Simulation summary

Within HSE06 at r2SCAN's lattice, a molybdenum–oxygen defect pair (Mo_In–O_i) in c-diindium trioxide (charge 0, C1 symmetry) is found to have a bond length O-Mo (at the defect) of 1.792 Å.
An O atom (bonded to Mo) of intact adsorbed MoO2Cl2 on amorphous Ta2O5 with 4.7 OH per nm² (coverage 0.79 per nm²) was studied in r2SCAN+rVV10 (remark: one small patch, and a learned potential made the glass; the surface is metastable, as it has a lower form), where its bond length O-Mo equals 1.66 Å and its height above the adsorbate-free surface's top heavy atom equals 0.6 Å.